| compound | symmetry | functional | elastic constant C13 [GPa] | elastic constant C33 [GPa] | elastic constant C44 [GPa] | Poisson's ratio (Hill) | speed of sound (longitudinal, polycrystalline) [km/s] | polycrystalline shear wave velocity [km/s] |
|---|---|---|---|---|---|---|---|---|
| RbNaZn2P2 | P-3m1 | GAM | 7.90 | 41.41 | 13.69 | 0.240 | 4.349 | 2.544 |
| ZnBeTe₂ | P3m1, #156 | optPBE-vdW | 22.13 | 108.3 | 23.30 | 0.258 | 4.042 | 2.308 |